Task: estimate the HSE06@PBE result for the (111) surface of diamond cubic Si (Fd-3m) (9.4 Å film, hydrogen-capped).
Answer: ionization potential (IP) 5.2 eV

Q: What does PBE give for an InTiF4(110) slab (P-43m) (7.2 Å slab)?
A: The theoretical energy band gap is 0.2 eV.

Q: What does LDA give for a ZrHfN2(110) slab (P4/mmm) (4.5 Å slab) (remark: doubtful: it includes the strain energy of another functional's geometry)?
A: The surface energy is 2.0 J m-2.

Task: estimate the PBEsol result for a FeB-type hafnium monosilicide(010) slab (5.6 Å slab).
Answer: avg. NN distance r_NN 2.520 angstrom, extent of the slab's atomic coordinates along the surface normal 3.968 angstrom and min. internuclear distance 2.410 angstrom